Calculated properties

* Co5Pt6Cu (space group Cmmm): r2SCAN meta-GGA minimum optical phonon frequency ω_min at the Γ point (imaginary modes negative) 70.50 cm-1
* NiIrSe4 (space group C2/m, No. 12): r2SCAN+rVV10 E_form -0.34 eV per atom
* Sn3Pt2S10 (space group C2/m): r2SCAN+D3(BJ) unit-cell parameter a 13.30 Å, b-axis lattice constant 3.606 Å, length of lattice vector c 13.66 Å
* Pd2Ga3 (space group C2/m): r2SCAN meta-GGA unit-cell parameter a 7.366 Å, b-axis lattice constant 4.257 Å, length of lattice vector c 5.180 Å, mass density 8.629 g cm⁻³, nearest-neighbor distance averaged over all atoms 2.534 Å, average distance from Ga to its 6 nearest neighbors 2.646 Å
* Rb2ScInBr6 (space group R-3), neutral Rb vacancy, 30-atom cell, from the pure elements: r2SCAN meta-GGA formation enthalpy 4.10 eV
* LaPTe, (010) film, about 8 Å thick (on the ordered crystal's own axes), with Se for the outermost Te: SCAN+rVV10 electron affinity (EA) 3.98 eV
* Zr6PS9Te2, sheet, middle pair: HSE06 hybrid DFT calculated max. energy gap near EF 1.533 eV, calculated HOMO-LUMO gap 1.533 eV
* Si2Te2I (space group P-1, No. 2), P atom occupying a Si lattice site (P_Si) (next to 1 Si and 3 Te), substitution level 1/12: MACE-MPA-0 (machine-learned potential) (remark: doubtful: it includes the strain energy of another functional's geometry) substitutional energy 0.86 eV
* SrAu5Zn (space group I-4m2), (100) surface, 10.7 Å film: r2SCAN-L calculated energy band gap 0.00 eV
* double perovskite InOsCa2O6: DFT-LDA (remark: not the ground state) largest local magnetic moment (spin contribution) 1.799 μB
* TiCs2Sb2 (space group Ibam, No. 72), neutral Sb vacancy (V_Sb), 30-site supercell: r2SCAN meta-GGA mean outward relaxation of the nearest neighbours around the defect 0.013 Å, largest displacement of a host atom 0.279 Å
* WRb2F4Cl2(010) surface (space group C2/m, No. 12), 12.3 Å slab: r2SCAN meta-GGA nearest-neighbor distance averaged over all atoms 2.258 Å, distance between the top and bottom atomic planes of the slab 11.48 Å, minimum interatomic distance 1.872 Å